An I atom (bonded to Hf of the surface) of intact adsorbed SiI4 on HfO₂(1̄11) (monoclinic, hydroxylated, 2.3 terminal OH nm⁻² + 2.3 bridging OH nm⁻²) (coverage 0.76 per nm²) was studied in PBEsol ΔSCF on r2SCAN+rVV10 geometries (remark: its lab check passed, but had no case like this; partly dissociated, with a bond stretched by over 18%; at best metastable, as a reacted form is lower), where its E_B(I 3d5/2) (adsorbate-free surface E_vac = 0, calibrated to one experimental line) equals 624.09 eV.

An I atom (bonded to 2 Zn of the surface) of reacted SiH2I2 (split into H2ISi (on O and Zn) and I (on Zn)) on pristine wurtzite ZnO(101̄0) (coverage 0.75 per nm²) was studied in HSE06 ΔSCF on r2SCAN+rVV10 geometries (remark: its lab check passed, but had no case like this; other products may be lower), where its E_B(I 3d5/2) (adsorbate-free surface E_vac = 0, calibrated to one experimental line) equals 624.95 eV.

An I atom (in I3Ti; bonded to Ti, and to Zr of the surface) of reacted TiI4 (split into I3Ti (on O and Zr) and I (on Zr)) on clean monoclinic ZrO₂(1̄11) surface (coverage 0.75 per nm²) was studied in HSE06 ΔSCF on r2SCAN+rVV10 geometries (remark: its lab check passed, but had no case like this; other products may be lower), where its E_B(I 3d5/2) (adsorbate-free surface E_vac = 0, calibrated to one experimental line) equals 624.65 eV.

An I atom (in I3Ti; bonded to Ti; one of 3 alike) of reacted TiI4 (split into ClI3Ti (with Cl from the slab, with no bond to the surface) and I (on Si)) on (2×1)-reconstructed Si(100) surface with each dimer atom capped by one Cl (coverage 0.85 per nm²) was studied in HSE06 ΔSCF on r2SCAN+rVV10 geometries (remark: its lab check passed, but had no case like this; other products may be lower; less sure, as electrons probably drifted into a level that the hole pulls down), where its E_B(I 3d5/2) (adsorbate-free surface E_vac = 0, calibrated to one experimental line) equals 625.50 eV.

An I atom (bonded to Si) of intact adsorbed SiH2I2 on Si₀.₅Ge₀.₅(100)-p(2×2) (clean, asymmetric-dimer model) (coverage 0.82 per nm²) was studied in PBEsol ΔSCF on r2SCAN+rVV10 geometries (remark: its lab check passed, but had no case like this; one random arrangement of the alloy; at best metastable, as a reacted form is lower; less sure, as electrons probably drifted into a level that the hole pulls down), where its E_B(I 3d5/2) (adsorbate-free surface E_vac = 0, calibrated to one experimental line) equals 625.56 eV.

Within HSE06 ΔSCF on r2SCAN+rVV10 geometries, an I atom (bonded to 2 La of the surface; accepting 2 H bonds from O) of reacted SiH2I2 (split into H2ISi (on O) and I (on La)) on hydroxylated hexagonal La2O3(0001), with 10.0 OH per nm² (coverage 0.83 per nm²) (remark: its lab check passed, but had no case like this; one of several forms of this termination; the surface is metastable, as it has a lower form; other products may be lower; a little less sure, as it converged slowly) is found to have an E_B(I 3d5/2) (adsorbate-free surface E_vac = 0, calibrated to one experimental line) of 622.53 eV.

An I atom (bonded to Ti, and to 3 Mo of the surface; one of 2 alike) of intact adsorbed TiI4 on bare Mo(110) (coverage 0.89 per nm²) was studied in r2SCAN ΔSCF on r2SCAN+rVV10 geometries (remark: its lab check passed, but had no case like this; partly dissociated, with a bond stretched by over 18%; at best metastable, as a reacted form is lower), where its E_B(I 3d5/2) (E_F = 0, calibrated to one experimental line) equals 620.39 eV.

An I atom (bonded to Ti of the surface) of reacted SiH2I2 (split into H2ISi (on O) and I (on Ti)) on hydroxylated anatase TiO₂(001) surface (4.7 terminal OH/nm²) (coverage 0.78 per nm²) was studied in r2SCAN ΔSCF on r2SCAN+rVV10 geometries (remark: its lab check passed, but had no case like this; the real surface's full reconstruction is left out; other products may be lower), where its E_B(I 3d5/2) (adsorbate-free surface E_vac = 0, calibrated to one experimental line) equals 624.14 eV.

Within r2SCAN ΔSCF on r2SCAN+rVV10 geometries, an I atom (in H2ISi; bonded to Si) of reacted SiH2I2 (split into H2ISi (on O) and I (on In)) on bare bixbyite In2O3(111) (coverage 0.56 per nm²) (remark: its lab check passed, but had no case like this; other products may be lower) is found to have an E_B(I 3d5/2) (adsorbate-free surface E_vac = 0, calibrated to one experimental line) of 626.17 eV.

Within HSE06 ΔSCF on r2SCAN+rVV10 geometries, an I atom (in H2IO3Si; bonded to Si; accepting an H bond from O) of the adsorbed product of the step O-SiH2I* + O3 → O-SiHI(OOOH)* (earlier: SiH2I2 binds at O-H and loses I as HI) on hydroxylated α-cristobalite SiO₂(101) (single silanols, 4.9 OH/nm²) (coverage 0.61 per nm²) (remark: its lab check passed, but had no case like this; the product may have lower forms) is found to have an E_B(I 3d5/2) (adsorbate-free surface E_vac = 0, calibrated to one experimental line) of 626.55 eV.